We ran RPBE on bismuth diffusion along the Σ11 (113)[1-10] symmetric tilt grain boundary in face-centered cubic copper (remark: the same calculation in r2SCAN missed its lab check) and found that its E_m(Bi_Cu–V_Cu) along [1-10] is 1.09 eV and its E_m(Bi_Cu–V_Cu) along [33-2] is 1.25 eV.